| Compound | Space group | Functional | Calculated smallest valence-to-conduction band separation at the same k-point [eV] |
|---|---|---|---|
| CdBrF | R-3m | HSE06 | 3.73 |